{"formula": "(101̄0)-oriented MgZn2-type BaMg₂ surface", "case": "11.3 Å film", "xc": "PBEsol", "electron work function [eV]": 2.5}
{"formula": "MgZn₃Se₂Te₂", "sg": "P3m1", "case": "Fe at the Zn position (FeZn) (next to 1 Se and 3 Te), 1 in 12", "xc": "MACE-MPA-0 (machine-learned potential)", "substitutional energy [eV]": 1.6}